We ran r2SCAN+U on AsFrNiO₄ (R3̄, no. 148) and found that its CBM effective mass is 0.39 m0.
When O₂Si (Cmcm, no. 63) is calculated with DFT (r2SCAN), the CBM effective mass is 0.62 m0. As measured, O2Si (amorphous) has an electron mass of 0.5 m_e (film, tunnelling effective mass, thermally grown thin oxide, Fowler-Nordheim tunnelling).
When NaP₂Pa (R3̄m, no. 166) is calculated with DFT (r2SCAN), the CBM effective mass is 3.60 m0.
When H₆InNO₆P₂ (P6₃mc, no. 186) is calculated with r2SCAN+rVV10, the CBM effective mass is 0.71 m0.
We ran DFT (r2SCAN) on AgGa₂O₆P (C2/c, no. 15) and found that its CBM effective mass is 0.41 m0.
When C₁₂H₁₂N₄O₂S (P1̄, no. 2) is calculated with r2SCAN+rVV10, the CBM effective mass is 3.30 m0.
When RbAtF (I4/mmm) is calculated with r2SCAN+rVV10, the CBM effective mass is 0.72 m0.
When ordered Hf₀.₅Ti₀.₅F₃ (R3̄m, no. 166) is calculated with r2SCAN+U, the CBM effective mass is 2.30 m0.
When C₈H₁₀Ag₂N₆O₄S (C2/c, no. 15) is calculated with r2SCAN+rVV10, the CBM effective mass is 5.80 m0.
When Cs3Sb2Br9 (P-3m1) is calculated with r2SCAN+rVV10, the CBM effective mass is 0.43 m0.
When PtSnTe (P2₁3, no. 198) is calculated with DFT (r2SCAN), the CBM effective mass is 0.94 m0.
When GeLi₂PbTe₄ (Cm, no. 8) is calculated with r2SCAN+rVV10, the CBM effective mass is 0.68 m0.